{"formula": "tetragonal SeO3", "sg": "P-421c", "xc": "HSE06+D3(BJ)", "onset energy of strong light absorption (abs. coeff. 10/μm) [eV]": 5.115, "R(589 nm) [%]": 8.652, "refractive index n (λ = 589 nm)": 1.833, "extinction coefficient κ (λ = 589 nm)": 0.000, "refractive index n (λ = 193 nm)": 1.887, "extinction coefficient κ (λ = 193 nm)": 1.011}
{"formula": "NaSeO4", "sg": "P-1", "xc": "DD-r2SCANH", "onset energy of strong light absorption (abs. coeff. 10/μm) [eV]": 8.948, "R(589 nm) [%]": 4.621, "refractive index n (λ = 589 nm)": 1.548, "extinction coefficient κ (λ = 589 nm)": 0.000, "refractive index n (λ = 193 nm)": 1.665, "extinction coefficient κ (λ = 193 nm)": 0.000}
{"formula": "rhombohedral CaPbC2O6", "sg": "R-3", "xc": "TM", "onset energy of strong light absorption (abs. coeff. 10/μm) [eV]": 4.382, "R(589 nm) [%]": 10.45, "refractive index n (λ = 589 nm)": 1.955, "extinction coefficient κ (λ = 589 nm)": 0.000, "refractive index n (λ = 193 nm)": 2.164, "extinction coefficient κ (λ = 193 nm)": 0.879}
{"formula": "rhombohedral GeCl3", "sg": "R-3", "case": "at 1 GPa", "xc": "GW (G0W0@HSE06)", "onset energy of strong light absorption (abs. coeff. 10/μm) [eV]": 6.895, "extinction coefficient κ (λ = 589 nm)": 0.000}
{"formula": "orthorhombic IrAsTe", "sg": "Pca21", "xc": "TASK", "onset energy of strong light absorption (abs. coeff. 10/μm) [eV]": 2.182, "R(589 nm) [%]": 44.20, "refractive index n (λ = 589 nm)": 4.950, "extinction coefficient κ (λ = 589 nm)": 0.276, "refractive index n (λ = 193 nm)": 2.007, "extinction coefficient κ (λ = 193 nm)": 2.621}
{"formula": "AgBGeS4", "sg": "I-4", "xc": "DD-RSH-CAM", "onset energy of strong light absorption (abs. coeff. 10/μm) [eV]": 3.759, "R(589 nm) [%]": 19.12, "refractive index n (λ = 589 nm)": 2.554, "extinction coefficient κ (λ = 589 nm)": 0.000, "refractive index n (λ = 193 nm)": 2.871, "extinction coefficient κ (λ = 193 nm)": 1.379}
{"formula": "monoclinic InAl4BP6", "sg": "Cm", "xc": "GGA-PBEsol", "onset energy of strong light absorption (abs. coeff. 10/μm) [eV]": 2.862, "R(589 nm) [%]": 32.43, "refractive index n (λ = 589 nm)": 3.641, "extinction coefficient κ (λ = 589 nm)": 0.126, "refractive index n (λ = 193 nm)": 1.262, "extinction coefficient κ (λ = 193 nm)": 2.750}
{"formula": "rhombohedral ordered Cs0.5Na0.5O4Br0.5Cl0.5", "sg": "R3m", "xc": "evGW0@r2SCAN", "onset energy of strong light absorption (abs. coeff. 10/μm) [eV]": 9.756, "R(589 nm) [%]": 4.186, "refractive index n (λ = 589 nm)": 1.514, "extinction coefficient κ (λ = 589 nm)": 0.000, "refractive index n (λ = 193 nm)": 1.595, "extinction coefficient κ (λ = 193 nm)": 0.000}